Calculated properties

hexagonal FrSnAs [P6₃mc]
functional: r²SCAN
calculated smallest direct gap: 0.559 eV

trigonal CaMg₂AsSb (112̄0) [P3m1], 9.0 Å thin film
functional: HSEsol
electron affinity: 3.0 eV

orthorhombic Y₅Co₂Si [Fmmm]
functional: AM05
density of states within about 0.4 eV of the Fermi level: 1.058 states/eV per atom

monoclinic TaNi₄Ga (010) [C2/m], 7.8 Å thin film
functional: HSE
calculated band gap: 0.0 eV